According to DFT-r2SCAN, the (001) facet of triclinic NdAc$_3$Be$_4$O$_{10}$ (P1) has a surface energy per unit area of 1.22 J/m2.
According to r2SCAN+rVV10, the (041) surface of YMoB4 (Pbam) has a surface energy per unit area of 2.76 J/m2.
According to r2SCAN+rVV10, the (110) facet of monoclinic (ClF$_2$)(PF$_6$) (C2/c) has a surface energy per unit area of 0.14 J/m2.
At the r2SCAN+rVV10 level, the (302) facet of cubic PtSiS (P2$_1$3) (remark: may be polar) shows a surface energy per unit area of 1.79 J/m2.
According to DFT-r2SCAN, the (101) facet of monoclinic AgCu$_2$Sc$_3$Se$_6$ (P2/m) has a surface energy per unit area of 0.47 J/m2.
According to DFT-r2SCAN, the (001) facet of triclinic YMg$_5$Al$_9$C$_{10}$ (P1) has a surface energy per unit area of 1.35 J/m2.
At the DFT-r2SCAN level, the (20$\bar{3}$) facet of monoclinic Cu$_5$Al$_9$TiS$_{20}$ (C2/m) shows a surface energy per unit area of 0.64 J/m2.
According to DFT-r2SCAN, the (1$\bar{1}$0) facet of triclinic K$_2$GeH$_2$ (P$\bar{1}$) has a surface energy per unit area of 0.11 J/m2.
According to r2SCAN+rVV10, the (11-20) surface of AlHS (R3m) has a surface energy per unit area of 0.40 J/m2.
At the DFT-r2SCAN level, the (111) facet of tetragonal Lu$_5$CN$_4$ (P4/nmm) shows a surface energy per unit area of 1.43 J/m2.
At the r2SCAN+rVV10 level, the (201) facet of pyrite-type CdSe$_2$ (Pa$\bar{3}$) shows a surface energy per unit area of 0.56 J/m2.
According to DFT-r2SCAN, the (301) surface of CoNi8 (I4/mmm) has a surface energy per unit area of 2.18 J/m2.
At the DFT-r2SCAN level, the (211) surface of Pb2AlTaO6 (Fm-3m) shows a surface energy per unit area of 0.95 J/m2.
At the r2SCAN+rVV10 level, the (001) facet of orthorhombic Be$_2$ClF$_7$ (Ama2) shows a surface energy per unit area of 0.46 J/m2.
According to DFT-r2SCAN, the (20$\bar{1}$) facet of monoclinic Sc$_2$Mo$_2$C$_3$ (C2/m) has a surface energy per unit area of 2.36 J/m2.
According to r2SCAN+rVV10, the (11$\bar{1}$) facet of monoclinic Rb$_2$TlP$_7$ (Cc) has a surface energy per unit area of 0.21 J/m2.
At the DFT-r2SCAN level, the (101) facet of triclinic CeHf$_7$O$_{16}$ (P1) (remark: may be polar) shows a surface energy per unit area of 1.40 J/m2.
At the DFT-r2SCAN level, the (1$\bar{1}$2) facet of triclinic Y$_4$Al$_4$O$_{11}$ (P1) shows a surface energy per unit area of 1.53 J/m2.
According to r2SCAN+rVV10, the (10$\bar{1}$1) facet of trigonal CsK$_8$Br (P3m1) has a surface energy per unit area of 0.15 J/m2.
At the r2SCAN+rVV10 level, the (111) facet of tetragonal BiZnAlS$_4$ (P4/nnc) (remark: perhaps lowered by a distortion) shows a surface energy per unit area of 0.48 J/m2.
At the DFT-r2SCAN level, the (10-11) surface of Na3Zr4Se7 (R3) (remark: perhaps lowered by a distortion) shows a surface energy per unit area of 0.36 J/m2.
According to DFT-PBEsol, the (100) facet of cubic NaPbPt$_6$O$_8$ (Pm$\bar{3}$) (another cut of the same face) has a surface energy per unit area of 1.69 J/m2.
At the DFT-r2SCAN level, the (310) surface of BaAg4Al4 (I422) shows a surface energy per unit area of 0.91 J/m2.
At the DFT-r2SCAN level, the (151) facet of C49 TiSi$_2$ shows a surface energy per unit area of 1.75 J/m2.
At the DFT-r2SCAN level, the (30$\bar{3}$1) facet of hexagonal BaCo$_2$Al$_9$ (P6/mmm) (non-spin-polarized) shows a surface energy per unit area of 1.45 J/m2.
At the r2SCAN+rVV10 level, the (211) facet of cubic CsTlBr$_3$ (Fm$\bar{3}$m) shows a surface energy per unit area of 0.21 J/m2.
According to DFT-r2SCAN, the (111) facet of cubic SnO$_2$ (Pa$\bar{3}$) has a surface energy per unit area of 1.31 J/m2.
At the r2SCAN+rVV10 level, the (100) surface of Cd4SbP3 (Pc) shows a surface energy per unit area of 0.64 J/m2.
According to DFT-r2SCAN, the (10$\bar{2}$) facet of monoclinic MnFeSi$_2$ (P2$_1$) has a surface energy per unit area of 1.91 J/m2.
According to DFT-r2SCAN, the (001) facet of triclinic Zr$_4$O$_5$N$_2$ (P1) has a surface energy per unit area of 1.21 J/m2.
At the DFT-r2SCAN level, the (211) surface of Au3Sn2Si3P6 (I-43m) (remark: may be polar) shows a surface energy per unit area of 0.77 J/m2.
According to r2SCAN+rVV10, the (111) surface of SOF2 (Cm) (remark: perhaps lowered by a distortion) has a surface energy per unit area of 0.17 J/m2.